Calculated properties

r²SCAN+SOC predicts that a (1 0 0)-oriented Ge₂HfSc₂ surface (space group No. 127) (thickness t = 10.7 Å) has an average DOS within approximately ±0.2 eV of the Fermi level of 1.119 states/eV per atom.
rVV10 predicts that GeSSe (space group No. 25) (remark: doubtful: it relaxed to a cell whose proportions differ from the given one's by over 8%) has an average DOS within approximately ±0.2 eV of the Fermi level of 0.147 states/eV per atom, a G_H of 10.99 GPa, an E_VRH of 29.29 GPa and a VRH Poisson's ratio of 0.332.
DFT-HSE06 predicts that the (010) surface of V3C2 (space group Cmcm) (9.3 Å film) has an average DOS within approximately ±0.2 eV of the Fermi level of 0.436 states/eV per atom.
DFT-HSE06 predicts that a (100) film of LaPdSb2 (about 9 Å thick, with Bi for the outermost Sb) has an average DOS within approximately ±0.2 eV of the Fermi level of 0.498 states/eV per atom.
HSEsol gives the (11-20) surface of V2CGe (space group P63/mmc) (5.9 Å film) an average DOS within approximately ±0.2 eV of the Fermi level of 0.434 states/eV per atom.
DFT-HSE06 predicts that the (001) surface of MgScPt (space group Pnma) (8.3 Å film) has an average DOS within approximately ±0.2 eV of the Fermi level of 0.452 states/eV per atom.
DFT-r2SCAN gives a (110) film of Cu₂LaSbSn (~9 Å thick ({100} of the parent tetragonal lattice), outermost Cu replaced by Ag) (remark: doubtful) an average DOS within approximately ±0.2 eV of the Fermi level of 0.386 states/eV per atom.
HSEsol predicts that a (1 1 0)-oriented C₄NbTa₂Ti surface (space group No. 99) (thickness t = 4.4 Å) has an average DOS within approximately ±0.2 eV of the Fermi level of 0.244 states/eV per atom.